Simulation summary

W(CH₃NCH₂)(N(CH₃)₂) on W(110) by rev-vdW-DF2 → shortest W_ads–W_surf distance 2.47 angstrom, minimum adsorbate–surface C–W distance 2.40 angstrom, minimum adsorbate–surface H–W distance 2.16 angstrom, minimum adsorbate–surface N–W distance 2.15 angstrom, intra-adsorbate C–H bond length 1.14 angstrom, longest tungsten-nitrogen bond length in the adsorbate 2.13 angstrom